Simulation summary

[DFT (PBE)] antifluorite copper(I) telluride, at p = 9 GPa (remark: doubtful: the gap is so narrow that the bands may be crossed or inverted): theoretical Eg (direct) = 0.026 eV
[GLLB-SC] barium titanium tin oxide (Ba2TiSnO6) in Amm2, -1% axial strain in the [001] direction: theoretical Eg (direct) = 4.627 eV